Crystal  Space group  Functional  Formation energy [eV per atom]
Sc3As2P  P-3m1  r2SCAN  -1.6
Sn2TaNbSe4  P-6m2  r2SCAN  -0.7
Ni3O(OH)4  P-3m1  r2SCAN+U+rVV10  -1.2
Zr4NiRu  I422  r2SCAN  -0.3